an excess helium atom in a-TaN (in one cell, at the highest saddle of the easiest endless path, with nearby atoms N 1.92, Ta 1.93, N 1.94, Ta 2.02, Ta 2.05, N 2.13 Å away) was studied in r2SCAN (remark: a learned potential made the glass), where its Bader charge of He equals -0.13 e, its rough partial volume of He equals 3.9 Å³ and its largest displacement of a host atom (one of Ta) equals 0.24 Å.
The point defect Heᵢ in RuO₂ (space group P4₂/mnm) (energetically preferred site, He with 6 O and 2 Ru neighbors) was studied in r2SCAN (remark: run without spin, though r2SCAN would give the crystal moments), where its Bader charge of He equals -0.05 e and its Bader volume of He equals 4.2 Å³.
He interstitial at the (111) CTB in Pt (space group Fm3̄m) was studied in r2SCAN, where its Bader charge of He (on the lowest site in the fault) equals -0.07 e, its distance from He to its nearest atom (on the lowest site in the fault) equals 2.007 Å, its Bader charge of He (far from the fault) equals -0.06 e, its distance from He to its nearest atom (far from the fault) equals 1.825 Å and its relaxation volume (far from the fault) equals 10.2 Å³.
Within r2SCAN, migration of the He interstitial in W (space group Pm3̄n) (rate-limiting transition state for 3D diffusion, He adjacent to 5 W) is found to have a Bader charge of He of -0.20 e and a Bader volume of He of 3.4 Å³.